Calculated properties

According to r2SCAN ΔSCF on r2SCAN+rVV10 geometries, a C atom (in C5HF6O2; bonded to O and 2 C; one of 2 alike) of reacted hexafluoroacetylacetone (enol) (split into C5HF6O2 (on Hf) and H (on O)) on bare monoclinic-phase HfO2 (-111) substrate (coverage 0.76 × 10¹⁴ cm⁻²) (remark: not checked against measurements; other products may be lower; less sure, as electrons probably drifted into a level that the hole pulls down) has a core-level C 1s binding-energy shift (relative to C bonded to O and 2 C in gaseous Hhfac, a mean over 2 such atoms) of -1.48 eV and a final-state (screening) part of the C 1s shift (relative to C bonded to O and 2 C in gaseous Hhfac, a mean over 2 such atoms) of -1.56 eV.
According to r2SCAN ΔSCF, the O atom (of those within 4 Å) whose 1s level changes most at an O vacancy holding one H (charge +1) in amorphous Ga-Zn-O with Ga:Zn = 1:1 (remark: not checked against measurements; a learned potential made the glass; without the cell's charged background, about 0.2 eV higher per unit of positive charge; some sites include a lasting rearrangement of the glass) has a ΔEB(O 1s) relative to the O average in the defect-free film (mean of 24 sites) of 0.29 eV, an O 1s binding energy minus its mean over O atoms in the defect-free film, lowest of 24 sites of -0.54 eV, an O 1s core-level binding energy shift relative to the O average in the defect-free film (maximum over 24 sites) of 0.89 eV, a chemical shift of the O 1s binding energy with respect to its average in the defect-free film, averaged over the 9 O atoms bound to 2 Ga and 1 Zn of 0.28 eV, a chemical shift of the O 1s binding energy with respect to its average in the defect-free film, averaged over the 6 O atoms bound to 2 Ga and 2 Zn of 0.42 eV and a mean O 1s core-level binding-energy shift over the 4 sites bonded to 3 Ga (relative to the O mean in the defect-free film) of 0.50 eV.
At the r2SCAN level, interstitial Na in amorphous W50Si20N30 (starting positions at the largest voids, after relaxation, mean over sites) (remark: a learned potential made the glass) shows a Bader partial charge of sodium at rest, not at the saddle point of 0.80 e, a Bader volume of Na at its equilibrium site of 7.0 Å3, an atomic magnetic moment of Na at a local energy minimum of 0 μ_B and an equilibrium distance between Na and the closest atom of 2.29 angstrom.
At the r2SCAN on PBEsol geometries level, random substitution of iridium by tin in iridium (space group Fm-3m) (concentration of 12.0 per 100 host sites) shows a density of states at the Fermi level of 0.83 states/(eV atom).
According to r2SCAN ΔSCF, Zr_{Al}-Si_{Al} in alpha-aluminum(III) oxide (charge -2, atom: Si with 3 O at 1.93 Å and 1 Al at 2.37 Å, part of the defect) (remark: such values missed their lab check; the frozen core may make Si's shifts 10 to 20% too large) has a Si 2p binding energy minus that of silicon substituting for aluminum in charge state +1 of -5.90 eV, an initial-state term of ΔEB(Si 2p) (reference: Si on the Al site, defect charge +1) of -5.26 eV and a core-hole screening contribution to the Si 2p binding-energy shift with respect to substitutional Si_Al with charge +1 of -0.64 eV.
According to ωB97M-V/SMD//B3LYP-D4, the third transition state in the aqueous cleavage of the Si-Ge bond of Si(OH)-Ge at a corner of a ten-atom cage cut from silicon and capped with H, as on a (111) face, with Si elsewhere (a cluster model of SiGe) by HF (3 further explicit waters, etchant at 1 mol/L, associative path; at this point: H transfer) has a q_IAO(central Si) of 1.12 e and an IAO charge q(Ge) of the leaving atom of -0.16 e.
According to RPBE//rev-vdW-DF2, the reaction HfI4(g) + 2 SiH4(g) → HfSi2(s) + 2 H2(g) + 4 HI(g) (remark: this method missed its lab check, putting depositions too far uphill) has a reaction energy from total electronic energies of 3.37 eV, a ΔrG at 200 °C, pi = 1 bar for every gas of 1.55 eV, a ΔrG at 300 °C, pi = 1 bar for every gas of 1.22 eV and a ΔrG at 400 °C, pi = 1 bar for every gas of 0.88 eV.
At the r2SCAN level, a Zn atom (bonded to 4 O; 3.28 Å from the defect) at interstitial H (charge +1; as a hydroxyl; nearest metals Zn at 2.3 Å, Zn at 2.4 Å, Zn at 2.4 Å, Ga at 2.6 Å and Zn at 3.1 Å) in amorphous Ga-Zn-O with Ga:Zn = 1:5 (remark: such values missed their lab check; a learned potential made the glass; includes a lasting rearrangement of the glass) shows a ⁶⁷Zn NQCC (C_Q) of -5.9 MHz and an asymmetry ηQ of the quadrupole coupling tensor of 0.88.
According to r2SCAN, an N-vacancy defect near the interface of pseudomorphically strained Al0.5Ga0.5N on GaN(0001) (Al0.5Ga0.5N side, 1.5 Å from interface 2, adjacent GaN (000-1) with N polarity, 2 Al + 2 Ga bonded site) (remark: one site in one model; the same calculation in HSE06 missed its lab check) has an effective correlation energy U (negative for negative-U behavior), charge state +2 of -0.02 eV, an effective correlation energy U (negative for negative-U behavior), charge state +1 of 2.67 eV and an effective correlation energy U (negative for negative-U behavior), charge state 0 of 0.36 eV.
According to HSE06 on r2SCAN geometries, an O atom (bonded to 2 Ga and 1 Zn; 2.82 Å from the defect) at interstitial H (charge +1; as a hydroxyl; nearest metals Ga at 2.3 Å, Zn at 2.4 Å, Zn at 2.4 Å, Ga at 2.7 Å and Zn at 2.7 Å) in amorphous oxide with a metal composition of In:Ga:Zn = 1:3:2 (remark: such values missed their lab check; a learned potential made the glass) has a C_Q(¹⁷O) of 4.39 MHz.
According to r2SCAN+rVV10, rutile TiO2 with 1 Y for Ti and 1 V for Ti in 16 formula units (lowest arrangement found, stress-free, space group P1, the ideal rutile cell's axes a ≤ b) (remark: not checked against measurements; the rutile cell can't hold a distortion that may lower it; the cell is polar, so this may be a frozen ferroelectric's response; undoped rutile TiO2 comes out much too soft; includes local shifts around the defects) has a point-charge polarization with formal ionic charges of 4.2 μC/cm².
At the r2SCAN ΔSCF level, an O atom (bonded to 3 Zr at 2.07 to 2.23 Å; 0.6 Å from the defect's centre; 4.5 Å into the amorphous ZrO2 from the electrode's outer plane) at an O vacancy (3.9 Å into the amorphous ZrO2 from the electrode's outer plane) in a stack of amorphous ZrO2 film with TiN(001) top and bottom electrodes and 5.2 × 10¹⁴ cm⁻² of extra oxygen (remark: atoms' shifts narrowly missed their lab check; one small model of the interface; includes a wider rearrangement of the stack; atoms move off their sites; the defect has rebonded away from its first site; the shift's zero is unsure by a few tenths of an eV) shows a ΔEB(O 1s) relative to the mean EB 3 to 5.5 Å from the metal in amorphous ZrO2 without the defect of 0.36 eV.
According to PBEsol, an SnS-type monolayer of Pb2STe (Pb and S above, Pb and Te below) (structural relaxation initialized in a polar state) (remark: not checked against measurements) has an absolute VBM position (referenced to the vacuum above) of -4.188 eV and a conduction band edge with respect to the vacuum level above the slab of -3.239 eV.
According to optB88-vdW//rev-vdW-DF2, the reaction Co(Me-amd)2(g) + 5/4 SiH4(g) → Co(s) + 5/4 [CH3][N]1[SiH]2[N]([CH3])[C]12[CH3](g) + 3/2 CH2NH(g) + 3/2 CH4(g) (Me-amd: N,N'-dimethylacetamidinate) (remark: this method missed its lab check, putting depositions too far uphill) has a reaction energy from total electronic energies of -0.21 eV, a ΔrG at 200 °C, pi = 1 bar for every gas of -1.56 eV, a ΔrG at 300 °C, pi = 1 bar for every gas of -1.86 eV and a ΔrG at 400 °C, pi = 1 bar for every gas of -2.15 eV.
According to r2SCAN molecular dynamics, one impact of a neutral 25 eV H atom on bare TiN(100) (incident along the normal, on a line that passes 1.08 Å from N at the top and 1.12 Å from Ti 0.2 Å below the top, slab at 0 K, at the moment of the greatest force on the projectile) (remark: the total energy wasn't well conserved; one trajectory, not a mean; leaves out the loss to the electrons, which may be larger) has a kinetic energy carried by the projectile of 2.13 eV.
According to HSE06 on r2SCAN geometries, B-doped InP (F-43m, 6.25% of In sites substituted, 1.2×10²¹ cm⁻³) (neutral dopants in a periodic supercell, lattice constants fixed at the undoped r2SCAN+rVV10 values, without SOC) (remark: not checked against measurements) has an electron–dopant scattering potential (rms matrix element × cell volume) for states 1.07 Å⁻¹ apart and 0.81 eV from the band edge of 58 eV Å³.
At the ωB97X-D3(BJ) level, the transition state of the gas-phase ligand exchange NbH3Cp2 + Al(CH3)3 → NbH3(CH3)Cp + Al(CH3)2Cp (step 1 of the 2-step path with 2S+1 = 1) shows an interatomic distance R(Nb-C) for the bond cleaved during the reaction of 2.43 angstrom, a Mayer bond order of the Nb–C bond broken in the reaction of 1.05, an interatomic distance R(Al-C) for the bond cleaved during the reaction of 1.98 angstrom, a Mayer bond order of the Al–C bond broken in the reaction of 0.94, a Nb-C bond distance (bond that forms during the reaction) of 2.95 angstrom and a MBO(Nb–C) for the bond formed during the reaction of 0.19.
At the PBEsol on r2SCAN+rVV10 geometries level, a ferroelectric Pca2_1 HfO2(001) film sandwiched between N-terminated ZrN(111) electrodes under short-circuit conditions (8 cation layers, rock-salt ZrN strained to match the film, abrupt interfaces, single domain, polarization referenced to cubic fluorite) (remark: the same calculation in r2SCAN+rVV10 missed its lab check; the electrode is strained by up to 6.9%; an electrode reconstructed; includes any change in the interface's bonding) shows a ferroelectric modulation of the electron barrier height (polarisation away from minus towards the electrode) of -1.43 eV.
At the rev-vdW-DF2 level, the reaction Ru(cymene)(chd)* + O* → Ru(chd)* + cyclo[C(CH(CH3)2)CHCHC(CH3)(O)CHCH]* on Ru(10-15) precovered with 5.9 O per nm² (1.69 nm² cell, chd: 1,3-cyclohexadiene, cymene: p-cymene) (remark: the layer rearranges into a higher form than its reference, and a lower one may exist; the search may have missed a lower arrangement of the layer; an earlier saddle may be higher) shows a dTS(Ru-C), breaking bond of 3.64 angstrom, a TS C···O distance (bond formation) of 1.84 angstrom, an abs(ν_imag) at the TS, rigid slab of 335 cm-1, a transition-state net Bader charge of the adsorbate of -0.79 e and a ZPE correction to the forward barrier of -0.01 eV.
According to ωB97M-V/SMD//B3LYP-D4, the aqueous reaction Si(CH3)2(OSiH3)(CH=CH2) + HF → SiF(CH3)2(CH=CH2) + SiH3(OH) (1 M in pure H2O, no dissociation, no explicit solvent waters) (remark: checked against only a few measurements; the continuum hydrates HF too weakly) has a free energy of reaction ΔGr (T = 25 °C) of -35.5 kJ/mol and an electronic energy difference ΔEel (products minus reactants) of -29.9 kJ/mol.
At the HSE06 level, Vac_{O}-Vac_{O} in ordered Hf0.5Zr0.5O2 (space group Pc) (O sites coordinated by 2 Hf + 1 Zr (mean bond 2.11 Å) and by 2 Hf + 2 Zr (mean bond 2.19 Å), magnetic moment 1 μB for q = +3 and 0 μB for q = +2, q = +3 in its metastable geometry) (remark: one charge is never the lowest (negative U); the pair isn't bound at some charges; such energies were too low in their lab check) shows a photon energy of vertical emission on electron capture at charge +3, if radiative of 1.10 eV and a vertical defect-to-conduction-band transition energy, initial charge +2 of 3.07 eV.
According to r2SCAN, interstitial N in monoclinic ZrO2 (space group P21/c) (net spin 1 μB at charge 0 and 0 μB at charge -1, in a metastable form at charge 0) (remark: one charge is never the lowest (negative U); the host also self-traps holes; such barriers missed their lab check, and real ones can be far lower) has a Marcus barrier for hole capture in charge state -1 of 0.03 eV.
At the PBEsol level, rock salt ZnO with Na on 4.17% of the cation sites and Ga on 4.17% of the cation sites (stress-free, one quasi-random Zn44Na2Ga2O48 cell) (remark: the same calculation in r2SCAN+rVV10 missed its lab check) shows an E − Ewz of 191.5 meV per formula unit.
At the HSE06 level, Au_{In} in indium monophosphide (net charge +1, spin state S = 3/2, defect symmetry ~Td) (remark: the ground state is unsure) shows a net unpaired spin on all gold atoms combined of 0.47 electrons, a net unpaired spin on all indium atoms combined of 0.21 electrons and a net unpaired spin on all phosphorus atoms combined of 2.33 electrons.